compound & symmetry & system & theory & V/N [A^3/atom] \\
\hline
ordered GaP$_{0.4}$As$_{0.6}$ & Imm2 & - & GFN1-xTB (tight binding) & 23.3 \\
Ge$_{8}$Pd$_{5}$Pt$_{3}$ & Pm & +1% (100) biaxial strain & MACE-MPA-0 (machine-learned potential) & 16.8 \\